Simulation summary

Calculations on the (0 0 1) surface of Ta2Pt4Ni3 (space group No. 12) (7.5 Å thick layer) with HISS yield a DOS near EF (about ±0.2 eV) of 0.626 states/eV per atom. Calculations on the (0 1 0) surface of Sc6SeS5 (space group No. 12) (16.5 Å thick layer) with r2SCAN yield a DOS near EF (about ±0.2 eV) of 0.389 states/eV per atom. With HSE06, we obtain for Mg2LaPd (space group No. 63) a DOS near EF (about ±0.2 eV) of 0.477 states/eV per atom. Calculations on the (100) surface of Mg3Ag3Zn2 (space group Immm) (5.0 Å film) with HSEsol yield a DOS near EF (about ±0.2 eV) of 0.401 states/eV per atom.